HISS predicts that SrAlSi2 [P-3m1] (remark: doubtful) has a density of states within about 0.2 eV of the Fermi level of 0.120 states/eV per atom.
HISS+SOC predicts that TaYGe [P4/nmm, No. 129] has a density of states within about 0.2 eV of the Fermi level of 0.781 states/eV per atom.